bcc Mo(110) / about 7 Å of melt-quenched MoO2 / fcc Rh(111) junction, the lowest in energy of 3 small samples, listed from the bottom up, matched at 14:15 surface cells, strained by up to 1.7%, each crystal's close-packed rows turned from the last one's by 11° / r²SCAN (remark: a learned potential made the glass) / net Bader charge per area of the lower Mo: 10.4 e/nm² / net Bader charge per area of the MoO2: -6.3 e/nm² / net Bader charge per area of the upper Rh: -4.1 e/nm²